Computed values

beta-SiC, lead-for-silicon substitution, electrically neutral by DFT (r2SCAN) → off-center displacement of Pb 0.00 angstrom